Compound & Space group & Functional & Result \\
\hline
YIn3S6 & P21/m & DFT-r2SCAN & average net Bader charge per Y atom 2.03 e; average net Bader charge per In atom 1.45 e; average net Bader charge per S atom -1.06 e \\
hexagonal La$_3$CoGa$_3$Ge$_2$ & P$\bar{6}$2m, #189 & DFT-r2SCAN & average net Bader charge per La atom 1.38 e; average net Bader charge per Co atom -0.62 e; average net Bader charge per Ga atom -0.29 e; average net Bader charge per Ge atom -1.31 e \\
tetragonal In$_4$GaBi & P4/mmm, #123 & DFT-r2SCAN & average net Bader charge per In atom 0.09 e; average net Bader charge per Ga atom -0.12 e; average net Bader charge per Bi atom -0.24 e \\
Sr4La2MgRu2O12 & P4/nmm & DFT-r2SCAN & average net Bader charge per Sr atom 1.59 e; average net Bader charge per La atom 2.10 e; average net Bader charge per Mg atom 1.74 e; average net Bader charge per Ru atom 1.82 e; average net Bader charge per O atom -1.33 e \\
defect chalcopyrite zinc gallium selenide & I$\bar{4}$, #82 & DFT-r2SCAN & average net Bader charge per Zn atom 0.82 e; average net Bader charge per Ga atom 1.08 e; average net Bader charge per Se atom -0.74 e \\
monoclinic MnGaSe$_3$ & C2/m, #12 & r²SCAN+rVV10 & average net Bader charge per Mn atom 1.15 e; average net Bader charge per Ga atom 1.05 e; average net Bader charge per Se atom -0.73 e \\
Au9Sn & C2/m & DFT-r2SCAN & average net Bader charge per Au atom -0.10 e; average net Bader charge per Sn atom 0.87 e \\
trigonal Ca$_3$SeS$_2$ & P$\bar{3}$m1, #164 & DFT-r2SCAN & average net Bader charge per Ca atom 1.52 e; average net Bader charge per Se atom -1.49 e; average net Bader charge per S atom -1.53 e \\
monoclinic HfV$_2$O$_6$ & Cm, #8 & r²SCAN+U & average net Bader charge per Hf atom 2.79 e; average net Bader charge per V atom 2.21 e; average net Bader charge per O atom -1.20 e \\
tetragonal Fe$_3$Rh$_4$Ge & P4/mmm, #123 & DFT-r2SCAN & average net Bader charge per Fe atom 0.71 e; average net Bader charge per Rh atom -0.62 e; average net Bader charge per Ge atom 0.34 e \\
tetragonal Ta$_2$W & I4/mmm, #139 & DFT-r2SCAN & average net Bader charge per Ta atom 0.39 e; average net Bader charge per W atom -0.79 e \\
Zr3Se & P42/n & DFT-r2SCAN & average net Bader charge per Zr atom 0.56 e; average net Bader charge per Se atom -1.69 e \\
MgNiGa2 & Cmcm & DFT-r2SCAN & average net Bader charge per Mg atom 1.60 e; average net Bader charge per Ni atom -1.09 e; average net Bader charge per Ga atom -0.26 e \\
cubic Y$_4$Ir$_7$Sn$_6$ & Im$\bar{3}$m, #229 & DFT-r2SCAN & average net Bader charge per Y atom 1.78 e; average net Bader charge per Ir atom -1.22 e; average net Bader charge per Sn atom 0.23 e \\
monoclinic Sr$_2$Pd$_2$As & C2/m, #12 & r²SCAN+rVV10 & average net Bader charge per Sr atom 1.37 e; average net Bader charge per Pd atom -0.93 e; average net Bader charge per As atom -0.87 e \\
monoclinic Hg$_3$HfS$_2$Cl$_6$ & P2$_1$/c, #14 & r²SCAN+rVV10 & average net Bader charge per Hg atom 0.71 e; average net Bader charge per Hf atom 2.50 e; average net Bader charge per S atom -0.33 e; average net Bader charge per Cl atom -0.66 e \\